Computed values

1. monoclinic ZrO₂ in P2₁/c, pair made of Ca on the Zr site and Ti on the Zr site (Ca_Zr–Ti_Zr), charge -1, spin 1/2, about C1 symmetry, nucleus: Zr with 7 O at 1.99 to 2.35 Å, 2.19 Å from the atom with the most spin: DD-PBE0 on HSE06 geometries (remark: this charge is never the stable one; the isotropic part is numerically unsure by about 3 MHz; the isotropic part lacks core polarization) ⁹¹Zr Fermi contact term A_iso 12.2 MHz